Simulation summary

LuGa2AlSe6 (R3)
functional: revPBE+D3(BJ)
theoretical direct band gap: 0.350 eV

MnAsS (Pnma)
functional: WC
remark: not the ground state
electronic density of states near the Fermi level (within about 0.4 eV): 0.475 states/eV per atom
spin polarisation of the electronic states near the Fermi level: 2.20 %
max. atomic spin moment ms: 3.802 μ_B

orthorhombic CsLuTi₂O₆ (Amm2, No. 38), at a pressure of 1.5 GPa
functional: r²SCAN
lattice parameter a: 7.667 angstrom
b-axis lattice constant: 5.660 angstrom
c lattice constant: 5.781 angstrom
density: 6.614 g/cc
mean NN distance: 2.005 angstrom
smallest first-neighbour distance of cesium: 2.830 angstrom

TaRu3N4 (P-3m1), on the lattice of TaMo3N4
functional: RPBE
theoretical energy band gap: 0.00 eV

monoclinic Zr₂Ti₃N₅ (C2/m, No. 12), at a pressure of 1.5 GPa
functional: PBEsol
electronic density of states near the Fermi level (within about 0.2 eV): 0.396 states/eV per atom

tetragonal La₃Zr₃In₂C₂ (P-4m2, No. 115), using the Sr₃Zr₃In₂C₂ cell parameters
functional: revTPSS
theoretical energy band gap: 0.00 eV

tetragonal In₂GaPAs₂ (I-4m2, No. 119)
functional: LDA
remark: doubtful
elastic constant C44: 44.26 GPa
Hill-averaged Poisson ratio: 0.279
Vickers hardness predicted by an empirical model: 5.072 GPa
vL (polycrystal): 4.529 km s⁻¹
transverse sound velocity vt of the polycrystalline aggregate: 2.507 km s⁻¹
Debye temperature from elastic constants: 284.9 K

tetragonal Pb₄SnSe₅ (I4/mmm, No. 139)
functional: r²SCAN
V/N: 29.1 Å^3/atom

rhombohedral Pb₄SeTe₃ (R-3m, No. 166), uniaxial [11-20] strain of -1.5%
functional: HSE06
theoretical energy band gap: 1.01 eV

monoclinic CsRbSc₂Se₄ (C2/m, No. 12), uniaxial [001] strain of -1%
functional: SevenNet-0 (machine-learned potential)
V/N: 29.1 Å^3/atom

Ni2AlO4 (Fd-3m)
functional: PBEsol
V/N: 9.3 Å^3/atom

FeMn2PtNi4 (P4mm)
functional: MACE-MPA-0 (machine-learned potential)
Voigt–Reuss–Hill shear modulus: 86.10 GPa
polycrystalline Young's modulus (Hill): 216.9 GPa
elastic constant C11: 206.7 GPa
elastic constant C12: 109.1 GPa
elastic constant C13: 121.3 GPa
elastic constant C33: 246.8 GPa

monoclinic TiIrO₄ (P2₁/c, No. 14)
functional: PBEsol
lattice parameter a: 5.525 angstrom
b-axis lattice constant: 4.613 angstrom
c lattice constant: 5.457 angstrom
density: 7.999 g/cc
mean NN distance: 1.943 angstrom
angle β between the conventional lattice vectors a and c: 114.8 °

hexagonal SnSiO₄ (P6₃, No. 173)
functional: mBJ
electron effective mass: 0.78 m_0

Sn3GeO4 (Cm), at 3 GPa
functional: rev-vdW-DF2
V/N: 15.8 Å^3/atom

rhombohedral PtCuOSe (R3m, No. 160), -1.5% (10-10) biaxial strain
functional: PBEsol
electronic density of states near the Fermi level (within about 0.2 eV): 0.606 states/eV per atom
strain energy Es: 2.869 meV atom⁻¹
mean in-plane normal stress in the tension-positive convention: -2.228 GPa